Simulation summary

When KSbSe2 (C2/c) (temperature: 600, bands: hse06, doping: 21) is calculated with r²SCAN's bands fitted to HSE06's (with spin-orbit coupling), the bandgap of the input band structure (HSE06 with spin-orbit coupling, negative if the bands overlap) is 1.84 eV.
When KSbTe2 (R-3m) (temperature: 600, bands: hse06, doping: 21) is calculated with r²SCAN's bands fitted to HSE06's (with spin-orbit coupling), the bandgap of the input band structure (HSE06 with spin-orbit coupling, negative if the bands overlap) is 1.03 eV.
When PtN2 (Pa-3) (temperature: 600, bands: hse06, doping: 21) is calculated with r²SCAN's bands fitted to HSE06's (with spin-orbit coupling), the bandgap of the input band structure (HSE06 with spin-orbit coupling, negative if the bands overlap) is 2.64 eV.
When wurtzite HgTe (P63mc) is calculated with r²SCAN's bands fitted to HSE06's (with spin-orbit coupling), the bandgap of the input band structure (HSE06 with spin-orbit coupling, negative if the bands overlap) is 0.00 eV.
When BiSb3Te6 (R-3m) (temperature: 600, bands: hse06, doping: 19) is calculated with r²SCAN's bands fitted to HSE06's (with spin-orbit coupling), the bandgap of the input band structure (HSE06 with spin-orbit coupling, negative if the bands overlap) is 0.14 eV.
We ran r²SCAN's bands fitted to HSE06's (with spin-orbit coupling) on CdAlSbSe (R3m) (temperature: 600, bands: hse06, doping: 19) and found that its bandgap of the input band structure (HSE06 with spin-orbit coupling, negative if the bands overlap) is 1.06 eV.
We ran r²SCAN's bands fitted to HSE06's (with spin-orbit coupling) on Cu2HgSiS4 (I-42m) (temperature: 600, bands: hse06, doping: 21) and found that its bandgap of the input band structure (HSE06 with spin-orbit coupling, negative if the bands overlap) is 1.63 eV.
We ran r²SCAN's bands fitted to HSE06's (with spin-orbit coupling) on Sb2Te3 (Pnma) (temperature: 600, bands: hse06, doping: 19) and found that its bandgap of the input band structure (HSE06 with spin-orbit coupling, negative if the bands overlap) is 0.45 eV.